compound	symmetry	system	theory	Ag–Te nearest-neighbour bond length for charge -2 [Å]	displacement of Ag from the lattice site in charge state -2 [Å]
rhombohedral antimony tritelluride	R$\bar{3}$m	Ag dopant on a Sb site	DD-RSH-CAM	2.87	0.33